First-principles data

## ZnH2O2, sheet
DFT (LDA) results
electron affinity: 1.19 eV

## PbGe5C2 in P3m1, pressure: 0.5 GPa
rev-vdW-DF2 results
volume: 18.8 Å³ per atom

## sarcopside-type Fe3P2O8
PBE+U results
formation energy: -2.31 eV per atom

## Al4P3As in R3m
MACE-MPA-0 (machine-learned potential) results
volume: 21.3 Å³ per atom

## LiHS in Pmc2_1
DFT-PBE results
electron effective mass: 0.51 electron masses

## SrZrSi2 in Amm2
MACE-MPA-0 (machine-learned potential) results
volume: 23.5 Å³ per atom

## tantalum niobium selenide TaNbSe5 in Pm
DFT-PBE results
density: 4.681 g/cm³
mean distance to the nearest neighbour: 2.458 Å
lattice constant a: 7.291 Å
lattice constant b: 4.116 Å
lattice constant c: 7.990 Å
β of the conventional cell: 98.34 °

## Pd-In compound Pd3In4 in I4/mmm
DFT (LDA) results
volume: 17.7 Å³ per atom